DFT results

| Formula | Symmetry | System | Functional | Remark | Result |
|---|---|---|---|---|---|
| Ba2AgP | Fm-3m | - | r2SCAN+rVV10 | - | V/N 30.4 A^3/atom |
| Cu3ZnS4 | P-43m | - | r2SCAN | - | ρ_calc 4.48 g cm⁻³; energy relative to the most stable decomposition products 45 meV/atom; cohesive energy (E_coh) 3.54 eV per atom; total DOS at the Fermi energy 0.72 per eV per atom |
| GaVO4 | C222_1 | - | r2SCAN+D4 | - | bulk elastic modulus 7 GPa |
| Rb4LiSn8TeBr19 | P1 | - | HSEsol | - | optical permittivity ε_opt 4.69; frequency of the softest optical mode at the Brillouin-zone center 19 1/cm; highest optical phonon frequency for q → 0 including the nonanalytic term 334 1/cm |
| BeSiS3 | P4_2/mcm | - | r2SCAN | - | V/N 18.6 A^3/atom |
| Mg4B4O | P-3m1 | - | r2SCAN | - | E_f -0.72 eV per atom |
| KNa2Pb3Mg3In3Se12 | I222 | - | r2SCAN | - | E_f -0.97 eV per atom |
| K7LiTe | P-6m2 | - | PBEsol | - | electrical resistivity at 300 K 12.3 uOhm cm |
| NaAg3Ni2O6 | R-3c | temperature: 600, bands: hse06, carriers: electrons, doping: 19 | AMSET without the carriers' screening of phonons (r2SCAN's bands fitted to HSE06's, with spin-orbit coupling) | - | electron mobility at 600 K (AMSET) 31 cm2/V·s; AMSET electron mobility along the second-best axis at 600 K 44 cm2/V·s; fraction of electron scattering due to polar phonons in the pure crystal at 600 K 82 %; Fröhlich scattering rate for electrons in the pristine material at 600 K 39.0 per ps; electron mobility at n = 10¹⁹ cm⁻³ and 600 K (AMSET) 23 cm2/V·s; σ (AMSET, n_e = 10¹⁹ cm⁻³, T = 600 K) 37 S/cm |
| LiZn3AlO8H8Br4Cl2 | P1 | - | r2SCAN+rVV10 with independent particles and HSE06's gap, at long wavelengths | - | zero-frequency birefringence at the independent-particle level 0.877; independent-particle refractive index in the long-wavelength limit 1.98 |
| NiB4O7 | P6_522 | - | r2SCAN+U | - | bulk elastic modulus 225 GPa |
| Mg8Ni3Mn2O13 | P1 | - | r2SCAN+U | - | magnetic moment 0.08 μ_B/atom |
| MgGa2GeN4 | Pmn2_1 | - | r2SCAN+rVV10 | - | ρ_calc 5.27 g cm⁻³; energy relative to the most stable decomposition products 4 meV/atom; cohesive energy (E_coh) 4.62 eV per atom |
| TlCuO | C2/m | - | r2SCAN+U | - | bulk elastic modulus 25 GPa |
| Fe3Co2NiSi2 | R3m | - | r2SCAN | - | ρ_calc 7.51 g cm⁻³; energy relative to the most stable decomposition products 25 meV/atom; cohesive energy (E_coh) 5.03 eV per atom; total DOS at the Fermi energy 0.55 per eV per atom |
| PtBeGe | F-43m | - | r2SCAN | - | magnetic moment 0.00 μ_B/atom |
| SiTe | Cmc2_1 | - | HSE06+D3 | relaxed again to a b axis 6% shorter than its try's | dominant Raman peak frequency from the HSE06 hybrid functional 148 1/cm; HSE06 Raman efficiency of the most intense line above 50 cm⁻¹ 12880.8 10⁻⁹ per cm and steradian; total Raman scattering efficiency above 50 cm⁻¹ (HSE06, LO modes excluded) 43205.1 10⁻⁹ per cm and steradian; area of the dominant Raman line normalised to that of the whole spectrum, from the HSE06 hybrid functional 30 %; frequency of the highest optical mode at Γ calculated with the HSE06 hybrid functional, neglecting LO–TO splitting 548 1/cm |
| η-Ti4Cu2O | - | - | r2SCAN | the magnetic order is undecided | site magnetic moment (max.) 0.38 Bohr magnetons; J_s 0.28 T; absolute DOS spin polarization at E_F 23 %; energy gain of the FM state over the most stable alternative spin configuration 3 meV per magnetic atom |
| CdZn2As2 | P42/nmc | - | r2SCAN+rVV10 | - | V/N 21.8 A^3/atom |
| (10-11) Co4Sn3Sb6S3 surface | R-3 | no spin | r2SCAN | - | surface energy per unit area 0.79 J/m^2 |
| Ti5NbC6 | C2/m | - | r2SCAN, for the best-conducting or the mean polarisation | above a zero of ε1 at 1.02 eV that is too damped to count | lowest plasmon resonance energy (max-conductivity or avg. polarization) 12.34 eV |
| ZnBeSiO4 | R-3 | - | HSE06 | - | calculated minimum vertical gap between the valence and conduction bands 5.00 eV |
| BaPd3Sb4 | Cmcm | - | r2SCAN | - | maximum phonon frequency ω_max at the Gamma point (no NAC) 189 1/cm; lowest optical phonon frequency 22 1/cm; vibrational frequency of barium moving in phase with its own copies 56 1/cm |
| (310) ScZr4N4 surface | I4/m | - | r2SCAN | - | work function 2.64 eV |